Calculated properties

Compound  Space group  Case  Theory  Remark  Core-level Si 2p binding-energy shift (relative to the perfect crystal) [eV]
diamond cubic Si  Fd-3m, No. 227  defect pair of N at a substitutional site and the H interstitial (N_Si–H_i), charge 0, atom: Si with 1 N at 1.83 Å and 3 Si at 2.34 to 2.44 Å, 1.8 Å from the defect  HSE06 ΔSCF on r2SCAN geometries  such values missed their lab check; one k-point can split like atoms by about 0.3 eV; the frozen core may make Si's shifts 10 to 20% too large  0.97